Simulation summary

- rhombohedral Cs2RbAg3As2 (R-3m): r²SCAN+D3(BJ) (remark: doubtful: it includes the strain energy of another functional's geometry) ΔEf -0.4 eV atom⁻¹
- Zr4S5SeTe2 (Pm), sheet, 1 layer: r²SCAN+SOC (remark: doubtful: it includes the strain energy of another functional's geometry) ΔEf -1.6 eV atom⁻¹
- monoclinic Sn2PtSe6 (C2/m): r²SCAN+rVV10 ΔEf -0.5 eV atom⁻¹
- NaLiMgCoF6 (R3): HSE06 ΔEf -3.0 eV atom⁻¹
- monoclinic TaNb3Co4P4 (Pm): SOGGA11 ΔEf -0.9 eV atom⁻¹
- triclinic V2Ti2O7 (P-1): PBEsol ΔEf -2.7 eV atom⁻¹
- hexagonal Sc2SbSe (P-6m2): PBEsol ΔEf -1.3 eV atom⁻¹
- monoclinic RbO3 (P21/c): PBEsol ΔEf -0.6 eV atom⁻¹
- tetragonal Zr3In4 (P4/mbm): PBEsol ΔEf -0.2 eV atom⁻¹
- orthorhombic Co2Cu5Al (Pmm2): LDA (remark: doubtful: it includes the strain energy of another functional's geometry) ΔEf 0.0 eV atom⁻¹
- monoclinic HfZrTiPtS8 (P2/m): rev-vdW-DF2 ΔEf -1.3 eV atom⁻¹
- trigonal Ti2Ni3Cu (P-3m1): r2SCAN ΔEf -0.3 eV atom⁻¹
- orthorhombic Cd2GeAs4 (Pnma): r²SCAN+rVV10 ΔEf -0.1 eV atom⁻¹
- orthorhombic Ru2Ni3Al5 (Cmmm): r2SCAN ΔEf -0.7 eV atom⁻¹
- SmTl (Pm-3m): r2SCAN ΔEf -0.4 eV atom⁻¹
- tetragonal MgIn2SiO6 (I4/m): PBEsol ΔEf -2.1 eV atom⁻¹